First-principles data

| Formula | Case | Method | Remark | Result |
|---|---|---|---|---|
| Ga_As near the HfO2/GaAs(110) interface | 3.1 Å into the GaAs from interface 1, the upper (110) face of GaAs against HfO2, at a site bonded to 4 Ga | TASK | one site in one model; one charge is only metastable; includes a wider rearrangement of the stack; not converged with the cell's size; the same calculation in HSE06 missed its lab check | ε(+2/+1) − E_VBM, GaAs -0.25 eV; ε(+2/0) − E_VBM, GaAs -0.14 eV |
| Ga dangling bond (backed by two As and one O) with Si in place of the Ga near the interface of Al2O3 on Ga-terminated GaAs(001) | 0.7 Å into the GaAs from interface 1, the upper cation-terminated (001) face of GaAs against Al2O3 | r²SCAN | one site in one model; one charge is only metastable; the defect moves or rebonds away from this site; the same calculation in HSE06 missed its lab check | ε(+2/+1) − E_VBM, GaAs -0.12 eV |